First-principles data

According to BEEF-vdW, rhombohedral Ta2W3Nb2 (No. 166) has a formation energy of 0.0 eV/atom.

At the PET-OMat-S (machine-learned potential) level, orthorhombic Ru2CuAl3 (No. 38) (remark: doubtful: it relaxed to a cell whose proportions differ from the given one's by over 8%) shows a formation energy of -0.4 eV/atom.

According to r2SCAN+rVV10, tetragonal HfLiNi (No. 107) has a formation energy of 0.0 eV/atom.

According to GGA-PBEsol, tetragonal YRh2NiB (No. 123) has a formation energy of -0.7 eV/atom.

At the DFT-LDA level, monoclinic HfReSn2S8 (No. 12) shows a formation energy of -0.8 eV/atom.

According to GGA-PBEsol, BaCdSn (P63/mmc) has a formation energy of -0.6 eV/atom.

According to r2SCAN meta-GGA, Ti6AuTe2 (P-62m) has a formation energy of -0.5 eV/atom.

According to r2SCAN+rVV10, orthorhombic Ta3Co2Rh3 (No. 65) has a formation energy of -0.3 eV/atom.

At the r2SCAN+D3(BJ) level, tetragonal In4NPAs2 (No. 111) shows a formation energy of -0.2 eV/atom.

At the GGA-PBEsol level, tetragonal YCo2BGe (No. 107) shows a formation energy of -0.6 eV/atom.

According to SG4, Mo2S2SeTe (Cm) (remark: doubtful: it includes the strain energy of another functional's geometry) has a formation energy of -0.7 eV/atom.

According to BEEF-vdW, KNa2Hg3SbP (R3m) has a formation energy of 0.0 eV/atom.